Calculated properties

We ran DFT (r2SCAN) on a complex of Sc at the Ga position and a native N interstitial in wurtzite GaN in No. 186 (charge -1, C1 symmetry, local vibrational mode: the 4th highest of 5, in a phonon gap) (remark: the structure may be metastable in r2SCAN) and found that its fraction of the mode's kinetic energy localized on the defect's N atom is 0.35, its kinetic energy fraction of the mode localized on a Sc neighbor at 1.98 Å from the defect N is 0.17, its mode kinetic energy fraction on N at 1.45 Å from the defect's N is 0.12, its kinetic energy fraction of the mode localized on a Ga neighbor at 1.80 Å from the defect N is 0.11, its kinetic energy distribution (KED) fraction for one gallium atom in the vicinity of the defect is 0.07 and its angle of the mode eigenvector to the crystallographic c axis at the defect's nitrogen atom is 34 degrees.